Computed values

When an O vacancy near the SiO2-on-Si(001) interface after H addition to the defect (5.3 Å deep in a-SiO2, measured from interface 1) is calculated with r2SCAN (remark: one site in one model; shallow levels aren't counted), the stable charge state at the Si VBM is 1 e and the stable charge state with the Fermi level at the conduction band minimum of Si is 0.00 e.